- near-interface V_O, SiO₂ on Si-strained Si₀.₇₅Ge₀.₂₅(110), 0.6 Å into the amorphous SiO2 from interface 2, at a site bonded to 2 Si: r2SCAN (remark: one site in one model; one charge is only metastable; not converged with the cell's size; the same calculation in HSE06 missed its lab check) transition level above valence band of Si0.75Ge0.25 (+2/+1) -0.32 eV, transition level above valence band of Si0.75Ge0.25 (+2/0) -1.64 eV